Crystal; Case; Method; Remark; Result
HCOOH/Rh(111); -; optB88-vdW//rev-vdW-DF2; "the same calculation in rev-vdW-DF2 missed its lab check; some starts fell apart, so it may be short-lived"; "adsorption energy (negative values indicate binding) -0.77 eV; formation energy w.r.t. H2O(g) + CH4(g) + H2(g) 1.13 eV"
low quartz (SiO2); interstitial Fe, net spin moment: 4 μB for charge 0, 3 μB for charge -1; HSE06 hybrid DFT; "the carrier changes its orbital on the way; one vibration describes it poorly; from an extrapolated curve; such barriers missed their lab check, and real ones can be far lower"; classical activation energy for electron capture at charge 0, from the CC diagram 0.08 eV